Calculated properties

- MnFe2Si (Fm-3m), (110) surface, 5.8 Å film: LDA surface energy γ 2.88 J/m^2
- ordered MgGe<sub>0.5</sub>Si<sub>0.5</sub>N<sub>2</sub> (Pc): PBEsol ⟨ε<sub>∞</sub>⟩ 4.718
- Ni<sub>2</sub>InBi (Pmn2<sub>1</sub>), (100) surface, 4.0 Å film: r2SCAN (remark: doubtful: it includes the strain energy of another functional's geometry) surface energy γ 0.70 J/m^2
- Ti2GeO6 (C222): PBEsol cell volume per atom 18.8 Å³/atom
- Hf<sub>5</sub>Si<sub>3</sub> (P6<sub>3</sub>/mcm), neutral H interstitial defect, 32-atom cell: PBE density of states within about 0.4 eV of the Fermi energy 0.532 states/eV per atom
- SrCa<sub>2</sub>La (P4/mmm): PBEsol cell volume per atom 40.9 Å³/atom
- ordered Mg<sub>0.5</sub>Zn<sub>0.5</sub>O (P3m1), (11-20) surface, 4.9 Å film: r2SCAN surface energy γ 1.39 J/m^2
- ordered Hf<sub>0.5</sub>Ti<sub>0.5</sub>N (Pmmn), (001) surface, 6.2 Å film: PBE work function φ 3.43 eV
- ZrOSe (P4/nmm), neutral vacancy on the Se sublattice, 24-atom cell, from the pure elements: PBEsol energy of formation 2.74 eV
- MnBi<sub>2</sub>S<sub>4</sub> (R-3m), 2D sheet, 2 layers: rev-vdW-DF2 theoretical band gap 0.86 eV
- ZnO (zinc(II) oxide) (P4<sub>2</sub>/mnm), Cu on the Zn site, 12.5% Cu: PBEsol total spin moment m<sub>s</sub> of the cell 1 μ_B, maximum local spin moment 0.558 μ_B
- La<sub>2</sub>Ir<sub>2</sub>I (P6<sub>3</sub>/mmc), neutral La-on-Ir antisite defect, 30-atom cell: optB88-vdW (remark: doubtful: the average over energy may be far from the value at the Fermi level itself, and can even change the other way) density of states within about 0.4 eV of the Fermi energy 0.714 states/eV per atom